Calculated properties

In7AlSb8 (R3m, rhombohedral) / r2SCAN / lowest optical phonon at the zone centre (negative if imaginary) 19.23 cm⁻¹ / mean lattice thermal conductivity at 300 K 11.11 W/(m K) / lattice thermal conductivity across the c axis at 300 K 11.98 W/(m K) / lattice thermal conductivity along the c axis at 300 K 9.378 W/(m K) / mean lattice thermal conductivity at 300 K with a single isotope of each element 11.18 W/(m K)
Al5BN6 (P31m, trigonal), +2% uniaxial strain along [0001] / AK13 / computed smallest direct gap 5.692 eV